Q: What does r2SCAN+D4 give for ordered In1.5Ga0.5AsBi (Pmm2, No. 25)?
A: The formation energy is -0.16 eV/atom.

Q: What does PBEsol give for MgYPdCu (F-43m)?
A: The bulk modulus is 87 GPa.